Simulation summary

2H-WS₂, calcium substitutional on tungsten by HSE → d_NN(Ca–S) at q = 0 2.57 Å, off-centre displacement of the Ca atom at charge 0 0.00 Å, d_NN(Ca–S) at q = -1 2.56 Å, off-centre displacement of the Ca atom at charge -1 0.02 Å